reaction Rh(acac)2* → Rh(CH3C(O)CHC(CH2)O)(acac)* + H* on Si-terminated MnP-type RhSi(011) (axes b < a < c), acac: acetylacetonate | rev-vdW-DF2 (remark: this method missed its lab check) | activation barrier from the adsorbed reactant: 0.72 eV
reaction Hacac* → acac* + H* on Al/Co-terminated CoAl(110), Hacac: acetylacetone (enol), acac: acetylacetonate | optB88-vdW//rev-vdW-DF2 (remark: the same calculation in rev-vdW-DF2 missed its lab check) | activation barrier from the adsorbed reactant: 0.25 eV | energy of the transition state relative to the gas-phase reactant: -1.25 eV
dissociation step *CCCC → *CCC + *C on the (0001) facet of Ru | optB88-vdW//rev-vdW-DF2 (remark: the same calculation in rev-vdW-DF2 missed its lab check) | activation barrier from the adsorbed reactant: 1.07 eV
the reaction CH2CCHCH* → CH2CCHC* + H* on Ir(111) | optB88-vdW//rev-vdW-DF2 (remark: the same calculation in rev-vdW-DF2 missed its lab check) | activation barrier from the adsorbed reactant: 0.56 eV
loss of one Cl atom from adsorbed AlCl₂ to the Mo(111) surface, leaving AlCl* and Cl* | r²SCAN+rVV10//rev-vdW-DF2 (remark: the same calculation in rev-vdW-DF2 missed its lab check) | activation barrier from the adsorbed reactant: 0.20 eV
loss of one H atom from adsorbed CCHCHCHCHO to the Rh(211) surface, leaving CCHCHCHCO* and H* | RPBE//rev-vdW-DF2 | activation barrier from the adsorbed reactant: 0.53 eV
the reaction cyclo[C(CHCH)CHCHCHCH]* → cyclo[C(CHC)CHCHCHCH]* + H* on Ni(111) | rev-vdW-DF2 (remark: this method missed its lab check) | activation barrier from the adsorbed reactant: 0.58 eV
elementary step CHNH* → HCN* + H* at the Al/Sc-terminated (111) surface of Al₃Sc | RPBE//rev-vdW-DF2 | activation barrier from the adsorbed reactant: 1.23 eV
the reaction TaH3Cp2* → TaH2Cp2* + H* on Si-terminated TaSi2(10-12) | r²SCAN+rVV10//rev-vdW-DF2 (remark: the same calculation in rev-vdW-DF2 missed its lab check; it probably has a faster way to split) | activation barrier from the adsorbed reactant: 0.24 eV | energy of the transition state relative to the gas-phase reactant: -1.30 eV
the reaction AlI2* → AlI* + I* on Al-terminated γ-TiAl(110) | r²SCAN+rVV10//rev-vdW-DF2 (remark: the same calculation in rev-vdW-DF2 missed its lab check; the slab's lower magnetic state isn't used) | activation barrier from the adsorbed reactant: 0.25 eV
elementary step AlFI₂* → AlI₂* + F* at the Al/Rh-terminated (110) surface of RhAl | optB88-vdW//rev-vdW-DF2 (remark: the same calculation in rev-vdW-DF2 missed its lab check; a bond is so stretched that an adsorbate may be little more than its pieces; only an estimate, as no saddle converged) | activation barrier from the adsorbed reactant: 1.18 eV
the reaction CN* → C* + N* on Si-terminated IrSi(011) (axes b < a < c) | r²SCAN+rVV10//rev-vdW-DF2 (remark: the same calculation in rev-vdW-DF2 missed its lab check; the barrier may be too low, as DFT didn't follow the whole path) | activation barrier from the adsorbed reactant: 3.23 eV